## Al4CN2Se (I-42m, no. 121)
HSE06 hybrid DFT results
bulk modulus B_0: 151 GPa

## C6F4BrNO (P2_1, no. 4)
r²SCAN+D3(BJ) results
bulk modulus B_0: 9 GPa

## Rh2Pt7 (Fmmm)
PET-OMat-S (machine-learned potential) results
bulk modulus B_0: 234 GPa

## Fe5Sn4Si (P4/mmm)
PET-OMat-S (machine-learned potential) results
bulk modulus B_0: 111 GPa

## YSi2 (C2/m, no. 12)
PET-MAD-S 1.6 (machine-learned potential) results
bulk modulus B_0: 83 GPa

## PtCuO2 (P2/m, no. 10)
SevenNet-l3i5 (machine-learned potential) results
bulk modulus B_0: 152 GPa

## HgZnSeTe (P3m1, no. 156)
Stillinger-Weber (force field) results
bulk modulus B_0: 53 GPa

## Ba3Ag2P4 (C2/m, no. 12)
DFT (PBEsol) results
bulk modulus B_0: 51 GPa

## Ag7Cd (Fmmm, no. 69)
PET-OMAD-S (machine-learned potential) results
bulk modulus B_0: 107 GPa

## Sc3Se2S2 (C2/m)
MACE-MPA-0 (machine-learned potential) results
bulk modulus B_0: 56 GPa

## Zr3PdNi3As4 (Pm, no. 6)
PET-OMat-S (machine-learned potential) results
bulk modulus B_0: 131 GPa

## MnGe2 (I4/mmm)
DFT (PBEsol) results
bulk modulus B_0: 150 GPa

## BaPdSn2 (Cmcm)
PET-MAD-S 1.6 (machine-learned potential) results
bulk modulus B_0: 50 GPa

## Ru2Sn3Pb (Fmm2)
DFT (PBEsol) results
bulk modulus B_0: 127 GPa

## Sr2UZnO6 (Fm-3m, no. 225)
PBEsol+U results
bulk modulus B_0: 128 GPa

## Cu2Sn3Pb (Pn-3m)
DFT-LDA results
bulk modulus B_0: 83 GPa

## Ca2TiO4 (P4_122, no. 91)
SevenNet-l3i5 (machine-learned potential) results
bulk modulus B_0: 110 GPa

## InNiSb (F-43m, no. 216)
SevenNet-0 (machine-learned potential) results
bulk modulus B_0: 87 GPa

## Mg2Al (P21/m)
DFT (PBEsol) results
bulk modulus B_0: 47 GPa

## FeCo2Zn3 (Cmmm, no. 65)
PET-OMat-S (machine-learned potential) results
bulk modulus B_0: 133 GPa

## Rb2K2MgP2 (R-3m, no. 166)
r2SCAN meta-GGA results
bulk modulus B_0: 16 GPa

## PbMn2SeTe2 (P3m1)
SevenNet-0 (machine-learned potential) results
remark: not the ground state
bulk modulus B_0: 37 GPa

## ordered Cd0.25Hg0.75Te (I-42m, no. 121)
SevenNet-0 (machine-learned potential) results
bulk modulus B_0: 33 GPa

## Y3CoO (P4/mbm)
PET-OMat-S (machine-learned potential) results
bulk modulus B_0: 73 GPa

## Al5GaN5As (P1)
DFT (PBEsol) results
bulk modulus B_0: 160 GPa

## As (Pm-3m)
r²SCAN+D3(BJ) results
remark: doubtful
bulk modulus B_0: 87 GPa
experimental value: As (R-3m): bulk modulus 63.1 GPa (298 K)

## Fe4RhGa5 (P4/mmm, no. 123)
PET-OMat-S (machine-learned potential) results
bulk modulus B_0: 165 GPa

## NbMo (Pm-3m, no. 221)
PET-OMAD-S (machine-learned potential) results
bulk modulus B_0: 201 GPa

## FeCoNi6 (P4/mmm, no. 123)
PET-OMat-S (machine-learned potential) results
bulk modulus B_0: 173 GPa

## LaCu5 (F-43m, no. 216)
DFT (PBEsol) results
bulk modulus B_0: 114 GPa

## Ru4PdGa5 (P4/mmm, no. 123)
HSE06 hybrid DFT results
bulk modulus B_0: 210 GPa

## Y3Fe2Co6Ni (R-3m, no. 166)
PET-OMat-S (machine-learned potential) results
bulk modulus B_0: 109 GPa